Simulation summary

At the HSE12+SOC level, Hg9Be2MgS6Te6 (Cm) (remark: doubtful: the k-mesh, or the interpolation on it, may be too coarse) shows a computed band gap of 0.4 eV.
At the PBEsol level, Ru5Nb2Ta (Pbam) shows a computed band gap of 0.0 eV.